## unsupported 6-cation-layer (001) slab cleaved from ferroelectric o-Hf0.5Zr0.5O2 (Pca21), polar axis c, Hf and Zr in alternate planes, 1×2 cell, with 2 × (OH⁻ added on the positive face and H⁺ added on the negative face), doped with 1 Ti for Hf per 53 Å² cell, dopants in the middle layers
one-shot HSE06 on r2SCAN+rVV10 orbitals and geometries results
remark: not checked against measurements
solution energy (taking up rutile TiO2 and giving off monoclinic HfO2): 0.284 eV per Ti

## unsupported 6-cation-layer (100) slab cleaved from ferroelectric o-HfO2 (Pca21), polar axis c, 1×2 cell, bare, doped with 1 Ti for Hf per 51 Å² cell, dopants in the outermost cation layer
PBEsol on r2SCAN+rVV10 geometries results
remark: not checked against measurements
solution energy (taking up rutile TiO2 and giving off monoclinic HfO2): -0.805 eV per Ti
change on doping in the vacuum-level step (face near the dopants minus far face): 0.74 eV